Computed values

OFR2 predicts that zinc-blende GeC in F-43m (remark: doubtful: it includes the strain energy of another functional's geometry) has an energy of mixing from Ge and C in the Fd-3m structure of 307.3 meV/atom.

PET-OMat-S (machine-learned potential) gives GeC7 in P-43m an energy of mixing from Ge and C in the Fd-3m structure of 690.0 meV/atom.